We ran SevenNet-l3i5 (machine-learned potential) on Cs₂PbMgBr₆ [Pmm2] and found that its formation energy from the elements is -1.53 eV per atom.